r2SCAN+rVV10 run on free-standing (010) slab of antipolar orthorhombic (Pbca) Hf0.5Zr0.5O2 with 6 cation layers, hkl for a 10.0 × 5.2 × 5.1 Å cell, Hf/Zr planes alternating, 2 × (O → 2 F) per face per 51 Å² (remark: not checked against measurements) finished: average metal–fluorine bond distance for F bonded to 2 cations on the side with the lower vacuum level = 2.14 Å, average Bader charge of 2-fold cation-coordinated fluorine at the lower-vacuum-level surface = -0.74 e, average metal–oxygen bond distance for O bonded to 2 cations on the side with the lower vacuum level = 1.96 Å, average Bader charge of 2-fold cation-coordinated oxygen at the lower-vacuum-level surface = -1.22 e, average metal–oxygen bond distance for O bonded to 3 cations on the side with the lower vacuum level = 2.11 Å, average Bader charge of 3-fold cation-coordinated oxygen at the lower-vacuum-level surface = -1.34 e